1. sodium manganate(VII) (NaMnO$_{4}$) (P2$_{1}$/c): r2SCAN principal EFG component V$_{zz}$ at the Na site 0.55 ×10²¹ V/m², electric field gradient asymmetry η at the sodium nucleus 0.27, Na quadrupolar coupling constant C$_{Q}$ (absolute value) 1.38 MHz, highest zero-field quadrupole resonance frequency of the Na nuclei 0.699 MHz, principal EFG component V$_{zz}$ at the Mn site 0.66 ×10²¹ V/m², electric field gradient asymmetry η at the manganese nucleus 0.53
2. ZnNiF6 (R-3): r2SCAN+U energy separation between the two highest valence bands 0.00 eV
3. Ca3LaIn4 (R-3m): r2SCAN principal EFG component V$_{zz}$ at the La site -2.35 ×10²¹ V/m², electric field gradient asymmetry η at the lanthanum nucleus 0.00, La quadrupolar coupling constant C$_{Q}$ (absolute value) 11.7 MHz, highest zero-field quadrupole resonance frequency of the La nuclei 2.51 MHz
4. CsK2Mn(PO4)2 (C2/m): r2SCAN+U effective hole mass along a direction tilted 12° from the normal to the b–c plane 7.6 mₑ, hole effective mass along [010] 14 mₑ, effective mass of holes at 12° to the c-axis 19 mₑ